Calculated properties

compound & symmetry & system & functional & remark & ΔBE(Te 3d) vs. defect-free bulk [eV] \\
\hline
zinc-blende CdTe & F-43m & Cl on Te's site next to Na on Cd's site, charge 0, atom: Te with 3 Cd at 2.79 to 2.81 Å and 1 Na at 3.04 Å, 3.0 Å from the defect & PBEsol ΔSCF on r²SCAN geometries & such values missed their lab check, which had only other elements & -0.35 \\